Ge$_{7}$C$_{3}$ in Imm2, no. 44; DFT-PBEsol; volume 15.8 Å³ per atom
rhombohedral graphite (C) in R-3m, at 4.5 GPa; r2SCAN+rVV10; change in volume -7.109 %